First-principles data

[RPBE] Sc diffusion along the coincidence-site-lattice interface between Ru(0001) and Ti-terminated TiN(111), matched at 16:13 surface cells, rotated by 13.9°, TiN strained by 0.3% and 0.3% (remark: the same calculation in r2SCAN missed its lab check; an idealized interface): energy of the substitutional Sc above the most stable state of Sc there = 0.00 eV, energy of the pair of substitutional Sc and a vacancy on Ru sites above the most stable state of Sc there = 1.28 eV